rev-vdW-DF2 gives the band of the Si-O stretch of OH bonded to Si (mixed with the bend of OH bonded to Si; motion of the slab's own bonds; the higher in wavenumber of 2 such; one mode per cell) at the reacting site before the step O-SiHCl2* + H2O → O-SiHCl(OH)* + HCl (earlier: SiHCl3 binds at O-H and loses Cl as HCl) on a-SiO2 terminated by OH at an areal density of 4.1 nm⁻² (1.5 nm² cell) (remark: not checked against measurements; one small patch, and a learned potential made the glass) an out-of-plane IR intensity per cell of 1.5 km/mol.